DFT results

## YSc3AlN5 in Cm
LDA results
remark: doubtful: it includes the strain energy of another functional's geometry
energy of mixing from YSc4N5 and YAl4N5 in the I4/m structure: 56.79 meV/atom